Calculated properties

r2SCAN gives a neutral interstitial O atom in orthorhombic MnSn4 (space group Fmmm) (cell size N_atoms = 30) a near-Fermi-level density of states (DOS, window half-width ≈ 0.4 eV) of 0.482 states/eV per atom, a cell spin magnetic moment of 0.038 μ_B and a highest spin magnetic moment among all atomic sites of 3.616 μ_B.
r²SCAN+D3(BJ) predicts that the (1 1 1) surface plane of cubic Mg2Rh6C (space group Fm-3m) (d_slab = 18.1 Å) has a surface energy σ of 2.42 J/m².
r2SCAN gives the (1 0 0) surface plane of tetragonal Fe2NiAs (space group I4/mmm) (d_slab = 7.0 Å) an average nearest-neighbor distance of 2.451 Å, a geometric slab thickness excluding atomic radii of 5.356 Å and a minimum interatomic distance of 2.397 Å.
WC predicts that orthorhombic Sr3Sn2GeF18 (space group Immm) (remark: doubtful: it includes the strain energy of another functional's geometry) has an E_f of -3.03 eV/atom.
BLYP+D3 predicts that Cl substituting for O (site 3 of 3) in GeS2O8 (space group C2/m) (1 in 24) has a cell spin magnetic moment of 1 μ_B and a highest spin magnetic moment among all atomic sites of 0.377 μ_B.
r2SCAN gives the (1 0 0) surface plane of tetragonal Ti2TaNi2Al5 (space group P4/mbm) (d_slab = 4.3 Å) a work function φ of 4.04 eV.
vdW-DF-C09 predicts that kagome-staircase nickel orthovanadate (remark: doubtful: it includes the strain energy of another functional's geometry) has an E_f of -1.82 eV/atom.
r2SCAN predicts that orthorhombic MoPd3Rh5 (space group Imm2) has an average distance from Rh to its 12 nearest neighbors of 2.721 Å.